Formula; Symmetry; Case; Theory; Result
La₂ScZr₄S₁₀; Cm; -; r2SCAN meta-GGA; volume 21.2 Å³ per atom
Al₂HfO₅; Pbam; copper interstitial defect; r²SCAN, against HSE06's band edges; "defect's donor level, below the conduction-band bottom 1.18 eV; defect's acceptor level, above the valence-band top 4.70 eV; defect's deepest level, from the nearer band edge 1.64 eV"